First-principles data

cubic Cl₃FrTl (Fm-3m, #225), (110) facet, 11.7 Å thick film by hybrid DFT (HSE06) → mean distance to the nearest neighbour 2.862 Å, distance between the film's outermost nuclei 11.19 Å, shortest distance between two atoms 2.502 Å
tetragonal PdRh₂Ti₃ (P4/mmm, #123), (110) facet, 6.1 Å thick film by DFT (r2SCAN) → mean distance to the nearest neighbour 2.596 Å, distance between the film's outermost nuclei 4.666 Å, shortest distance between two atoms 2.550 Å
rhombohedral C₂TiZr (R-3m, #166), (11-20) facet, 8.0 Å thick film by DFT (r2SCAN) → mean distance to the nearest neighbour 2.151 Å, distance between the film's outermost nuclei 6.348 Å, shortest distance between two atoms 2.047 Å
Fe3Co2Ni (P4mm), (110) surface, 6.9 Å film by DFT-PBEsol → mean distance to the nearest neighbour 2.412 Å, distance between the film's outermost nuclei 5.321 Å, shortest distance between two atoms 2.346 Å
In2AsSb (P4/nmm), (101) surface, 8.5 Å film by DFT (r2SCAN) → mean distance to the nearest neighbour 2.760 Å, distance between the film's outermost nuclei 6.698 Å, shortest distance between two atoms 2.623 Å
monoclinic Ba₃Ga₂Pt₇ (C2/m, #12), (100) facet, 9.2 Å thick film by DFT (r2SCAN) → mean distance to the nearest neighbour 2.712 Å, distance between the film's outermost nuclei 7.999 Å, shortest distance between two atoms 2.485 Å
tetragonal TiTe (titanium monotelluride) (P4/nmm, #129), free-standing 2D crystal, 3 layers thick by r2SCAN+D3(BJ) → mean distance to the nearest neighbour 2.805 Å, height between the outermost atoms 18.23 Å, mean spacing of the layers 7.066 Å
LaZnAsN (P63mc), (11-20) surface, 6.0 Å film by DFT (r2SCAN) → mean distance to the nearest neighbour 2.119 Å, distance between the film's outermost nuclei 4.201 Å, shortest distance between two atoms 1.870 Å
orthorhombic NbNi₂Rh (Pmmn, #59), (001) facet, 9.2 Å thick film by DFT (r2SCAN) → mean distance to the nearest neighbour 2.551 Å, distance between the film's outermost nuclei 7.416 Å, shortest distance between two atoms 2.518 Å
orthorhombic CdSTe₂Zn₂ (Imm2, #44), (010) facet, 12.8 Å thick film by hybrid DFT (HSE06) → mean distance to the nearest neighbour 2.532 Å, distance between the film's outermost nuclei 11.34 Å, shortest distance between two atoms 2.356 Å
orthorhombic Hf₃MnN (Cmcm, #63), (110) facet, 6.2 Å thick film by DFT (r2SCAN) (remark: doubtful) → mean distance to the nearest neighbour 2.270 Å, distance between the film's outermost nuclei 5.476 Å, shortest distance between two atoms 2.099 Å
tetragonal HfO₄W (P4/nmm, #129), (100) facet, 5.3 Å thick film by DFT (r2SCAN) → mean distance to the nearest neighbour 2.052 Å, distance between the film's outermost nuclei 3.738 Å, shortest distance between two atoms 2.005 Å
orthorhombic In₂O₃Ti (Pnma, #62), (100) facet, 6.0 Å thick film by DFT (r2SCAN) → mean distance to the nearest neighbour 1.992 Å, distance between the film's outermost nuclei 7.285 Å, shortest distance between two atoms 1.808 Å
CaMg2S3 (Immm), (010) surface, 10.8 Å film by hybrid DFT (HSE06) → mean distance to the nearest neighbour 2.613 Å, distance between the film's outermost nuclei 8.257 Å, shortest distance between two atoms 2.547 Å
hexagonal C₂SeSnTi₄ (P-6m2, #187), (11-20) facet, 4.8 Å thick film by DFT (r2SCAN) → mean distance to the nearest neighbour 2.216 Å, distance between the film's outermost nuclei 4.378 Å, shortest distance between two atoms 2.010 Å
cubic AuGeZn (F-43m, #216), (110) facet, 8.6 Å thick film by DFT (r2SCAN) → mean distance to the nearest neighbour 2.575 Å, distance between the film's outermost nuclei 6.935 Å, shortest distance between two atoms 2.519 Å
D019 Ir₃W, (0001) facet, 8.8 Å thick film by DFT (r2SCAN) → mean distance to the nearest neighbour 2.635 Å, distance between the film's outermost nuclei 6.529 Å, shortest distance between two atoms 2.623 Å
tetragonal BaCoGe₂Rh (I-4m2, #119), (100) facet, 8.1 Å thick film by DFT (r2SCAN) → mean distance to the nearest neighbour 2.522 Å, distance between the film's outermost nuclei 6.309 Å, shortest distance between two atoms 2.225 Å
hexagonal InPtU (P-62m, #189), (10-10) facet, 18.9 Å thick film by DFT-PBEsol → mean distance to the nearest neighbour 2.804 Å, distance between the film's outermost nuclei 17.22 Å, shortest distance between two atoms 2.736 Å
orthorhombic Pd₃Ti₂ (Cmcm, #63), (100) facet, 7.0 Å thick film by DFT (r2SCAN) → mean distance to the nearest neighbour 2.621 Å, distance between the film's outermost nuclei 5.736 Å, shortest distance between two atoms 2.603 Å
hexagonal BaSnZn (P6₃/mmc, #194), (11-20) facet, 4.6 Å thick film by DFT (r2SCAN) → mean distance to the nearest neighbour 2.834 Å, distance between the film's outermost nuclei 2.412 Å, shortest distance between two atoms 2.545 Å
Ti4NiZn (P4/mmm), (110) surface, 8.4 Å film by DFT (r2SCAN) → mean distance to the nearest neighbour 2.597 Å, distance between the film's outermost nuclei 6.263 Å, shortest distance between two atoms 2.450 Å
kermesite (antimony oxysulfide), free-standing 2D crystal, 2 layers thick by r2SCAN+D3(BJ) → mean distance to the nearest neighbour 2.281 Å, height between the outermost atoms 8.758 Å, mean spacing of the layers 5.371 Å
Cl₆Cs₂FeLi, (110)-oriented slab, thickness ≈ 14 Å, F substituted for the outermost Cl by DFT-PBEsol → mean distance to the nearest neighbour 2.490 Å, height between the outermost atoms 12.88 Å, distance from a replaced site to the nearest atom of the rest of the film 1.839 Å